Computed values

wurtzite ZnO(11-20), 6.6 Å film
functional: PBE
surface energy: 0.88 J/m²

Sc2Ni2Sn(100) (space group P4/mbm), 3.6 Å film
functional: MACE-MPA-0 (machine-learned potential)
surface energy: 1.30 J/m²

PtPdGeSi (space group Pmn21), (100) surface, 7.2 Å film
functional: PBEsol
remark: doubtful: it includes the strain energy of another functional's geometry
surface energy: 1.46 J/m²

InGa2Sb3(100) (space group Imm2), 6.6 Å film
functional: PET-MAD-S 1.6+D3(BJ) (machine-learned potential)
surface energy: 0.66 J/m²

hcp Li(0001) (space group P63/mmc), 7.6 Å film
functional: LDA
remark: doubtful: it includes the strain energy of another functional's geometry
surface energy: 0.55 J/m²

SrHfRu4Si4(010) (space group C2/m), 6.2 Å film
functional: PET-MAD-S 1.6 (machine-learned potential)
surface energy: 2.18 J/m²

ZrTi(10-10) (space group P-3m1), 10.5 Å film
functional: PBEsol
surface energy: 1.88 J/m²

Cd2SeTe(11-20) (space group P3m1), 11.0 Å film
functional: LDA
surface energy: 0.32 J/m²

Al3NPAs(11-20) (space group P3m1), 7.3 Å film
functional: PET-OMAD-S+D3(BJ) (machine-learned potential)
surface energy: 0.74 J/m²

rutile MnF2(001), 8.3 Å film
functional: PBEsol+U
remark: not the ground state
surface energy: 0.88 J/m²

CoNiCu (space group C2/m), (100) surface, 12.2 Å film
functional: PET-OMat-S (machine-learned potential)
surface energy: 2.22 J/m²

TiNbO4(010) (space group Cmmm), 6.8 Å film
functional: PBEsol
surface energy: 0.64 J/m²

Nb3B2(100) (space group P4/mbm), 12.4 Å film
functional: MACE-MPA-0 (machine-learned potential)
surface energy: 2.65 J/m²

chalcopyrite AgInTe2(110), 7.0 Å film
functional: PBEsol
remark: doubtful: it includes the strain energy of another functional's geometry
surface energy: 0.29 J/m²

HfWCN (space group P3m1), (11-20) surface, 4.5 Å film
functional: PBEsol
surface energy: 3.12 J/m²

wurtzite ZnS (space group P63mc), (10-10) surface, 13.3 Å film
functional: PET-OMAD-S (machine-learned potential)
surface energy: 0.46 J/m²

ZrTiSi2 (space group Pmn21), (100) surface, 5.5 Å film
functional: PBE
remark: doubtful: it includes the strain energy of another functional's geometry
surface energy: 1.82 J/m²

NaSc2AgO4(010) (space group C2/m), 6.4 Å film
functional: LDA
remark: doubtful: it includes the strain energy of another functional's geometry
surface energy: 1.44 J/m²

WGeSi(001) (space group C2/m), 12.1 Å film
functional: PBEsol
surface energy: 1.59 J/m²

SrCa2F6(100) (space group I4/mmm), 3.9 Å film
functional: PBE+D3(BJ)
remark: doubtful: it includes the strain energy of another functional's geometry
surface energy: 0.66 J/m²

NiAg(110) (space group Pm-3m), 12.7 Å film
functional: EAM (force field)
surface energy: 1.05 J/m²

HfTiO4(010) (space group Pc), 5.3 Å film
functional: PBEsol
surface energy: 0.68 J/m²

MgTa2O6(100) (space group P42/mnm), 9.5 Å film
functional: PET-MAD-S 1.6 (machine-learned potential)
surface energy: 1.29 J/m²

ZnSnO3(100) (space group C2/m), 19.0 Å film
functional: PBE
surface energy: 0.60 J/m²

HfFeSi(010) (space group Pnma), 5.9 Å film
functional: PBEsol
remark: doubtful
surface energy: 2.85 J/m²

GeSiC (space group Imm2), (010) surface, 3.4 Å film
functional: PBE+D3(BJ)
surface energy: 1.08 J/m²

LaCuOTe(100) (space group P4/nmm), 8.4 Å film
functional: PBE
surface energy: 0.54 J/m²

β-HgS (space group F-43m), (110) surface, 18.7 Å film
functional: PBEsol
surface energy: 0.24 J/m²

MnP-type ZrTe (space group Pnma), (100) surface, 14.8 Å film
functional: MACE-MPA-0 (machine-learned potential)
surface energy: 1.10 J/m²

HfWTe8 (space group P422), (110) surface, 9.3 Å film
functional: PET-OMat-S (machine-learned potential)
surface energy: 0.06 J/m²

NiSb2(010) (space group Pnnm), 12.5 Å film
functional: LDA
remark: doubtful: it includes the strain energy of another functional's geometry
surface energy: 1.04 J/m²

Pt2GeSi(100) (space group Pmn21), 7.3 Å film
functional: LDA
remark: doubtful: it includes the strain energy of another functional's geometry
surface energy: 1.63 J/m²